Simulation summary

otherwise H-covered Si(001)-(2×1) with SB steps (rebonded), reaction C2H2(g) → C2H2* (addition to dangling bonds; one C atom bonds to each site) at the two atoms of the upper terrace's last dimer (bare Si and bare Si), in-plane supercell area 4.73 nm² / r2SCAN+rVV10 (remark: one of the step's bonds has already formed) / zero-point energy correction to the adsorption energy before reaction: 0.04 eV